We ran r2SCAN+rVV10 on ZrTi2Pd (space group P4/mmm) and found that its ρ<sub>0λ</sub> within the basal plane is 9.950 10⁻¹⁶ Ω m² and its ρλ figure of merit for c-axis transport is 16.68 10⁻¹⁶ Ω m².
We ran mBEEF on hexagonal Zr<sub>4</sub>AsO<sub>2</sub>S (space group P-6m2, no. 187) and found that its density of states within about 0.2 eV of the Fermi energy is 0.647 states/eV per atom.
When GeS₅Sc₂Sn (space group No. 160) is calculated with optB88-vdW, the calculated energy band gap is 0.00 eV.
We ran PET-MAD-S 1.6 (machine-learned potential) on tetragonal IrPt<sub>4</sub>Al<sub>5</sub> (space group P4/m, no. 83) (remark: without LO-TO splitting) and found that its highest optical phonon frequency at Γ is 365 cm⁻¹.
We ran HSE06 on tetragonal YInAl<sub>2</sub>N<sub>4</sub> (space group I-4, no. 82) (biaxially strained by +3% in the (001) plane) and found that its calculated smallest direct gap is 3.122 eV, its E(ε) − E(0) is 7.941 meV/atom and its mean biaxial stress (tension positive) is 2.947 GPa.
We ran PBEsol on tetragonal Sc<sub>2</sub>LaCu (space group P4mm, no. 99) (remark: doubtful: two programs disagree under PBEsol) and found that its density of states within about 0.2 eV of the Fermi energy is 1.313 states/eV per atom and its maximum site-projected spin moment is 0.468 μ_B.
When Ra2Zn4AsP3 (space group Amm2) is calculated with PET-MAD-S 1.6 (machine-learned potential), the softest optical mode frequency at q = 0 (negative if unstable) is 30.21 cm⁻¹.
When hexagonal Ni<sub>3</sub>AuSn<sub>2</sub> (space group P6/mmm, no. 191) is calculated with HSE06, the calculated energy band gap is 0.00 eV.
We ran RPA@r2SCAN on monoclinic ZrSSe (space group C2/m, no. 12) and found that its formation energy from the elements is -1.65 eV atom⁻¹.
We ran PBEsol on Ca2In4SiGe3 (space group Cm) and found that its polycrystalline P-wave velocity is 4.016 km s⁻¹, its S-wave velocity of the polycrystalline material is 2.243 km s⁻¹ and its Debye temperature (elastic) is 257.0 K.
When Ca2ZnO3 (space group P21/m) is calculated with PBEsol, the mean atomic volume is 12.2 Å^3/atom.
We ran PBEsol on monoclinic ordered Ba<sub>0.25</sub>Sr<sub>0.25</sub>Ca<sub>0.5</sub>AuZn (space group C2/m, no. 12) and found that its formation energy from the elements is -0.56 eV atom⁻¹.
When monoclinic Fr<sub>2</sub>AsOCl<sub>3</sub>F<sub>2</sub> (space group Cm, no. 8) is calculated with r2SCAN+D3(BJ), the calculated energy band gap is 2.62 eV.
We ran HSE06 on orthorhombic Rb<sub>2</sub>AuCl (space group Cmcm, no. 63) ([010] axis strained uniaxially by -1.2%) and found that its cell parameter a is 4.796 Å, its lattice parameter b is 26.00 Å, its c-axis length is 4.845 Å, its mass density is 4.434 g cm⁻³, its mean nearest-neighbour (NN) spacing is 3.177 Å and its shortest center-to-vertex distance in the Au coordination polyhedron is 3.011 Å.
We ran HSE06 on triclinic ordered Au<sub>5</sub>Sn<sub>0.5</sub>Ge<sub>0.5</sub> (space group P-1, no. 2) and found that its density of states within about 0.4 eV of the Fermi energy is 0.268 states/eV per atom and its enthalpy of mixing ΔH<sub>mix</sub> from the C2/m end members Au<sub>5</sub>Ge and Au<sub>5</sub>Sn is -0.564 meV/atom.
When tetragonal Ba<sub>2</sub>AuAlO<sub>4</sub> (space group P4/mmm, no. 123) is calculated with r2SCAN, the mean atomic volume is 15.6 Å^3/atom.